DFT results

formula; symmetry; theory; remark; result
Co2Ni3Cu; P4/mmm; r2SCAN; -; "N(E) within ~0.4 eV of EF 0.822 states/eV per atom; spin polarization near the Fermi level -66.32 %; highest Γ-point phonon frequency of the simulation cell 290.1 1/cm; max. atomic spin moment ms 1.991 Bohr magnetons"
ZrNi3; Fmmm; PBEsol; -; "N(E) within ~0.4 eV of EF 0.891 states/eV per atom; highest Γ-point phonon frequency of the simulation cell 251.4 1/cm"
HfNb5N6; P-6m2; BLYP; -; N(E) within ~0.4 eV of EF 0.248 states/eV per atom
LiSrCuCl3F3; P1; LDA; not the ground state; "N(E) within ~0.4 eV of EF 0.355 states/eV per atom; spin polarization near the Fermi level -23.93 %; max. atomic spin moment ms 0.778 Bohr magnetons"
Ba2LaPt3Sn3; R32; HSEsol; -; "N(E) within ~0.4 eV of EF 0.521 states/eV per atom; highest Γ-point phonon frequency of the simulation cell 181.7 1/cm"
GeSe2; Pa-3; r2SCAN+rVV10; doubtful; N(E) within ~0.4 eV of EF 0.331 states/eV per atom
WAlS4; C2/m; PBEsol; -; "N(E) within ~0.4 eV of EF 0.192 states/eV per atom; Voigt–Reuss–Hill shear modulus 49.61 GPa; polycrystalline Young's modulus (Hill) 118.8 GPa; νH 0.198; longitudinal acoustic velocity (polycrystalline average) 4.978 km s⁻¹; transverse acoustic velocity vT in polycrystalline form 3.056 km s⁻¹"
VF3; Pm-3m; r2SCAN+SOC; doubtful: the run may have ended in a false, metastable or unconverged electronic or spin state; N(E) within ~0.4 eV of EF 0.607 states/eV per atom